Compound  Symmetry  System  Functional  Calculated smallest valence-to-conduction band gap at the same k-point [eV]  experimental value
Li9P2N  R-3m, #166  -1.5% biaxial strain in the (10-10) plane  HSE06@PBE  2.323  -
cubic TiO2  Fm-3m, #225  -  GW (G0W0@PBE)  2.881  TiO2 (anatase, I41/amd): smallest direct gap 3.5 eV